Task: estimate the r²SCANh result for CdSb2 (P41212).
Answer: heat of formation -0.10 eV atom⁻¹

Q: What does r²SCAN+rVV10 give for Os4Te3Se2S3 (R3)?
A: The heat of formation is -0.26 eV atom⁻¹.